DFT results

| formula | space group | method | remark | formation energy per atom [eV/atom] |
|---|---|---|---|---|
| Hg4KRbCs6P4 | Cm | HSE06 | doubtful: it includes the strain energy of another functional's geometry | -0.26 |
| H2Hg2O3 | P-3m1 | rev-vdW-DF2 | - | -0.55 |
| Au2Ag5 | I4/mmm | MACE-MPA-0 (machine-learned potential) | - | -0.02 |
| GeTi4S7Se3 | P3m1 | r2SCAN+rVV10 | - | -1.26 |
| FeRb3H6 | Fm-3m | N12 | - | 0.04 |
| PtCuAl2 | Cmme | PBEsol | - | -0.63 |
| NiCuPt | P3m1 | SevenNet-0 (machine-learned potential) | - | 0.04 |
| CsRb2ReO4 | P-42c | r2SCAN | - | -1.81 |
| In3Au3Ag3Cu | P3m1 | r2SCAN | doubtful: it includes the strain energy of another functional's geometry | -0.07 |
| InSc3N4 | Imm2 | revTPSS | - | -1.31 |
| Mn5P3 | I4/mcm | PBEsol | - | -0.47 |
| Cd3V | Pm-3m | PBEsol | - | 0.25 |